DFT results

Task: estimate the DFT (LDA) result for VTeS [P2/m, no. 10] (opposite spins on successive (001) layers).
Answer: density of states within about 0.4 eV of the Fermi energy 0.707 states/eV per atom and highest spin moment of any atom 1.149 Bohr magnetons

Task: estimate the DFT-r2SCAN result for Hf6PtAl2 [P-62m, no. 189].
Answer: atomic volume 20.0 Å³ per atom

Q: What does DFT-HSE06 give for Pb7Se3Te4 [R-3m] (+1.6% uniaxial strain along [0001])?
A: The calculated band gap is 0.91 eV.

Task: estimate the SOGGA result for Ga2ScB3N6 [P-62m, no. 189] (remark: doubtful: the result may owe much to the strain of another method's geometry).
Answer: CBM effective mass 0.44 m_0

Q: What does r2SCAN+rVV10 give for C8H24N6NiO4 [P-1, no. 2]?
A: The net magnetization is 0.05 μB/atom.

Task: estimate the MACE-MPA-0 (machine-learned potential) result for Ba2HfSe4 [I4/mmm, no. 139].
Answer: arithmetic mean of the Voigt and Reuss shear moduli 23.82 GPa, modulus of elasticity (Hill average) 61.45 GPa, c11 93.12 GPa, c12 19.67 GPa, c13 30.54 GPa and c33 91.97 GPa

Task: estimate the DFT-HSE06 result for InSbSe2 [P4/mmm, no. 123] (remark: doubtful: it includes the strain energy of another functional's geometry).
Answer: formation energy from the elements -0.22 eV atom⁻¹

Task: estimate the DFT-PBEsol result for Mg2RhAl [P63/mmc].
Answer: formation energy from the elements -0.46 eV atom⁻¹